First-principles data

CaAgAl<sub>4</sub> (F-43m, no. 216)
functional: WC
remark: doubtful
density of states within about 0.2 eV of the Fermi energy: 0.677 states/eV per atom

Sr<sub>2</sub>CdPbS<sub>4</sub> (P2/m, no. 10)
functional: rev-vdW-DF2
electron band mass: 0.26 m_0

Be<sub>3</sub>Zn<sub>3</sub>S<sub>5</sub>Se (P3m1, no. 156), (0001) plane strained biaxially by -2%
functional: HSE06
calculated bandgap: 2.74 eV

rock-salt LaSe (Fm-3m)
functional: PET-OMAD-S (machine-learned potential)
Voigt–Reuss–Hill shear modulus: 18.89 GPa
E<sub>Hill</sub>: 52.79 GPa
C11: 181.2 GPa
C12: 37.69 GPa
C44: 4.12 GPa
ν<sub>H</sub>: 0.397